A Pt(i) center in alpha-alumina in R-3c (charge 0, atom: Al with 3 O at 1.73 to 1.83 Å and 1 Pt at 2.20 Å, 2.2 Å from the defect) was studied in r2SCAN ΔSCF (remark: such values missed their lab check, which had only other elements), where its ΔBE(Al 2p) vs. defect-free bulk equals -0.61 eV, its initial-state Al 2p binding-energy shift with respect to the pristine crystal equals -0.26 eV and its final-state relaxation contribution to the Al 2p BE shift from the perfect-lattice value equals -0.35 eV.